First-principles data

Li15Si4 (I-43d, cubic), neutral Si-site vacancy, 38-atom cell, Li-rich
functional: PBEsol
formation energy: -0.09 eV

oP10-FeB4(010) surface, 5.3 Å film
functional: PBEsol
remark: doubtful
density of states N(E) averaged over approximately EF ± 0.2 eV: 0.485 states/eV per atom

ordered Zn0.25Cd0.75S0.75Se0.25 (Amm2, orthorhombic)
functional: r2SCAN
polycrystalline P-wave velocity: 4.237 km s⁻¹
transverse acoustic velocity vT in polycrystalline form: 1.997 km s⁻¹
ΘD (elastic): 229.8 K

Cs2PdHgI6 (I4/mmm, tetragonal)
functional: r2SCAN+SOC
remark: doubtful: it includes the strain energy of another functional's geometry
ΔHf: -1.07 eV per atom

SnSiO4 (Pc), (010) surface, 16.0 Å film
functional: PBEsol
nearest-neighbor distance averaged over all atoms: 1.684 Å
slab thickness between the outermost nuclei: 14.00 Å
separation of the closest pair of atoms: 1.608 Å

LuAlO3(11-20) surface (R3c, rhombohedral), 5.2 Å film
functional: PBE
IP: 6.06 eV

dolomite-type BaB2TiO6 (R-3, rhombohedral), Sb substitutional on Ti, 1 in 4
functional: SevenNet-l3i5 (machine-learned potential)
substitutional energy: 5.90 eV

ilmenite ZnSnO3(0001) surface, 14.3 Å film
functional: PBE
electron affinity χ: 5.18 eV

MgY (P-6m2, hexagonal), neutral Mg on the Y site (next to 12 Y), 24-atom cell
functional: MS2
density of states N(E) averaged over approximately EF ± 0.4 eV: 1.087 states/eV per atom

ordered Hf0.5Ti0.5Sb0.5P0.5 (P6_3mc, hexagonal)
functional: r2SCAN+D3(BJ)-ATM+SOC
density of states N(E) averaged over approximately EF ± 0.4 eV: 0.341 states/eV per atom

ordered Ta0.5Nb0.5Sb (Imm2, orthorhombic)
functional: PBE
V/N: 21.4 Å3/atom

TaV2NbO10 (Amm2)
functional: WC
V/N: 15.4 Å3/atom

HfNi4As2 (P4_2/mnm, tetragonal)
functional: r2SCAN
ΔHf: -0.52 eV per atom

Be2YNbSi2 (P-3m1), (11-20) surface, 7.5 Å film
functional: PBE
density of states N(E) averaged over approximately EF ± 0.2 eV: 0.530 states/eV per atom

NbWSe4 (Cm, monoclinic), atomically thin sheet, 1 layer
functional: PET-OMAD-S (machine-learned potential)
remark: doubtful: it includes the strain energy of another functional's geometry
ΔHf: -0.73 eV per atom

TiVO4(010) surface (Cmmm, orthorhombic), 13.2 Å film
functional: r2SCAN
remark: doubtful: it includes the strain energy of another functional's geometry
surface formation energy: 0.42 J m-2

ZnGeN2 (R-3m, rhombohedral)
functional: PBEsol
cell length a: 2.956 Å
lattice parameter c: 15.07 Å
ρ_calc: 7.249 g/cm³
nearest-neighbor distance averaged over all atoms: 2.078 Å
average nearest-neighbor distance around Ge (CN = 6): 2.033 Å

A-type Y2O3(11-20) surface (P-3m1, trigonal), 11.0 Å film
functional: MACE-MPA-0 (machine-learned potential)
surface formation energy: 1.36 J m-2
lab value: Y2O3 (cubic, Ia-3): mean surface energy 1.66 J/m² (surface enthalpy)

Nb2AlC MAX phase(10-10) surface, 13.5 Å film
functional: r2SCAN
density of states N(E) averaged over approximately EF ± 0.2 eV: 0.515 states/eV per atom

Ge2Si3C3Sn2 (R3m, rhombohedral), In substitutional on Ge (site 2 of 2), 12.5% In
functional: PBEsol
cell length a: 3.583 Å
lattice parameter c: 45.38 Å
average bond length at the dopant site (4 nearest neighbors): 2.471 Å
volume change per atom: 1.008 %

LiMgPdHg(110) surface (F-43m, cubic), 9.2 Å film
functional: PBE
theoretical band gap: 0.00 eV

phenacite-type Ge3N4(0001) surface, 4.7 Å film
functional: PBEsol+D3(BJ)
IP: 6.00 eV

FeAl, (110) surface slab, about 8 Å thick, with Ti for the outermost Al
functional: r2SCAN
remark: doubtful
density of states N(E) averaged over approximately EF ± 0.2 eV: 0.891 states/eV per atom
spin polarization around the Fermi energy: -36.96 %
maximum spin magnetic moment on a single atom: 2.127 μ_B

GeSi2N4 (Imma, orthorhombic), neutral Ge-site vacancy, 56-atom cell, from the pure elements
functional: r2SCAN
formation energy: 6.77 eV

Ga3P2As(11-20) surface (P3m1, trigonal), 7.8 Å film
functional: PBEsol
nearest-neighbor distance averaged over all atoms: 2.349 Å
slab thickness between the outermost nuclei: 6.580 Å
separation of the closest pair of atoms: 2.319 Å

ordered Hf0.6Zr0.4N (Immm, orthorhombic)
functional: PBEsol
density of states N(E) averaged over approximately EF ± 0.2 eV: 0.295 states/eV per atom
GH: 166.1 GPa
Young's modulus E in the Hill approximation: 416.6 GPa
νH: 0.254
polycrystalline P-wave velocity: 6.661 km s⁻¹
transverse acoustic velocity vT in polycrystalline form: 3.823 km s⁻¹

TaTi3O8 (Pmmm)
functional: LAK
theoretical band gap: 0.00 eV

TiGeO4(010) surface (Cmmm, orthorhombic), 13.0 Å film
functional: BLYP
theoretical direct band gap: 1.313 eV

β-Y2Si2O7(110) surface (C2/m, monoclinic), 5.4 Å film
functional: PBE
nearest-neighbor distance averaged over all atoms: 1.746 Å
slab thickness between the outermost nuclei: 4.149 Å
separation of the closest pair of atoms: 1.631 Å

InSb, (110) surface slab, about 9 Å thick
functional: PBE
electron affinity χ: 3.86 eV

SnP2O7 (P-1), F substituting for O (site 5 of 7), 1 in 28
functional: PBE
cell length a: 5.206 Å
length of lattice vector b: 6.936 Å
lattice parameter c: 8.657 Å
mean dopant–nearest-neighbour distance: 1.560 Å
volume change per atom: 2.813 %

ordered CdS0.5Se0.5 (P3m1, trigonal), As substitutional on Se, 1 in 9
functional: HSE06
remark: doubtful
net spin magnetisation per cell: 1 μ_B